Simulation summary

[PBEsol] hexagonal SnZn2F6 (tin zinc fluoride) [P-62m]: volume = 13.9 Å³ per atom
[optB86b-vdW] cubic Sr3SnS (strontium tin sulfide) [Pm-3m]: longitudinal speed of sound in a polycrystal = 4.136 km/s, transverse speed of sound in a polycrystal = 2.481 km/s, elastic Debye temperature = 249.1 K
[PBEsol] Cs2Ba2PAs [P4mm]: bulk modulus = 15 GPa
[r²SCAN+D3(BJ)] monoclinic C2H8N4O3 [P21/c]: shortest distance from H to its first shell of neighbours = 0.979 Å, longest distance from H to its first shell of neighbours = 1.031 Å
[PBEsol] rhombohedral intermetallic Hf2VNi3 [R-3m]: calculated band gap = 0.00 eV
[SCAN+rVV10] tetragonal Cs2Ca2AsSb [P4mm] (remark: doubtful): hole mass (harmonic mean over directions) = 3.159 m_e
[AM05] orthorhombic intermetallic LaZn2 [Imma]: density of states within about 0.2 eV of the Fermi level = 0.808 states/eV per atom
[r2SCAN] Ni3Au2Zn3 [P-4m2], +0.75% uniaxial strain along [001]: calculated band gap = 0.00 eV
[optB88-vdW] tetragonal CaCu2GeSe4 [I-4]: calculated band gap = 0.52 eV
[PBEsol] rock salt LuBi [Fm-3m], -1.5% [001] uniaxial strain: density of states within about 0.2 eV of the Fermi level = 0.153 states/eV per atom, mean Fermi velocity = 7.758 10⁵ m/s, energy relative to the unstrained cell = 3.371 meV/atom, uniaxial stress, positive in tension = -2.459 GPa
[WC] cubic Cs2NaSbBr6 [Fm-3m]: mean electron mass = 0.40 electron masses
[MACE-MPA-0 (machine-learned potential)] tetragonal intermetallic VCr2Mn3 [P4/mmm]: lowest optical phonon at the zone centre (negative if imaginary) = 104.6 cm⁻¹
[r2SCAN] CeIrAl4Ga2 [P4/mmm], +6.75% shear strain between [110] and [001]: calculated band gap = 0.00 eV
[PBEsol+D3] hexagonal MgAl2P2 (magnesium aluminum phosphide) [P63/mmc]: bulk modulus = 78 GPa
[r2SCAN] CuSnSb2 [I-42d], +1.5% biaxial strain in the (001) plane: strain normal to the (001) plane = -2.102 %
[PBEsol] orthorhombic LaLu2TaO7 (lanthanum lutetium tantalum oxide) [Cmcm]: energy of formation = -3.49 eV per atom
[r2SCAN] orthorhombic intermetallic LaNiSn2 [Cmcm]: energy of formation = -0.71 eV per atom
[PBEsol] CrAg5P [P4/mmm] (remark: not the ground state): density of states within about 0.2 eV of the Fermi level = 0.406 states/eV per atom, spin polarisation near the Fermi level = 30.21 %, largest spin moment on one atom = 3.813 μB, orbital moment of the most magnetic element = -0.025 μB
[PET-OMAD-S (machine-learned potential)] orthorhombic MgAg2TeSe4 [Imma], 62% unlike-species pairs, Imma ordering: volume = 21.7 Å³ per atom
[r²SCANh] CdI2-type SiS2, sheared by +2.25% between the [0001] and [11-20] axes: calculated band gap = 2.27 eV
[r²SCAN+D3(BJ)] orthorhombic GeI3F [Pnma], pressurized to 4.5 GPa: volume = 29.6 Å³ per atom
[HSEsol] cubic Cs2RbCrF6 (cesium rubidium chromium fluoride) [Fm-3m]: Poisson's ratio (Hill average) = 0.318, longitudinal speed of sound in a polycrystal = 3.635 km/s, transverse speed of sound in a polycrystal = 1.880 km/s, elastic Debye temperature = 235.7 K
[PBEsol] rhombohedral NiMoCl6 (nickel molybdenum chloride) [R-3]: net moment = 0.00 μB per atom
[LDA] C10H12Br2CuN4O2 [P-1]: net moment = 0.03 μB per atom
[PBEsol] tetragonal LiGaGeO4 [I-4]: mean electron mass = 0.42 electron masses
[MACE-MPA-0 (machine-learned potential)] tetragonal intermetallic Nb3Co [P4/mmm]: elastic constant C44 = 49.22 GPa, Poisson's ratio (Hill average) = 0.375, longitudinal speed of sound in a polycrystal = 5.622 km/s, transverse speed of sound in a polycrystal = 2.518 km/s, elastic Debye temperature = 332.6 K
[PBEsol] orthorhombic InAl6P2As5 [Imm2]: hole mass (harmonic mean over directions) = 0.273 m_e
[LDA+SOC] Au5Ag4Bi [P3m1], on the lattice of Au5In4Bi: density of states within about 0.2 eV of the Fermi level = 0.363 states/eV per atom
[MACE-MPA-0 (machine-learned potential)] trigonal LaTiAl2O6 (lanthanum titanium aluminum oxide) [P-3m1]: bulk modulus = 153 GPa
[r2SCAN] Zn3Ge [Pmmn], on the lattice of Cu3Ge: mean distance to the nearest neighbour = 2.538 Å, mean distance from the Zn site to its 12 nearest neighbours = 2.595 Å
[r2SCAN] BiSb3Te6 [C2/c] (remark: doubtful: it includes the strain energy of another functional's geometry): energy of formation = 0.02 eV per atom
[PET-MAD-S 1.6 (machine-learned potential)] orthorhombic InAl4P2As3 [Imm2]: lowest optical phonon at the zone centre (negative if imaginary) = 62.65 cm⁻¹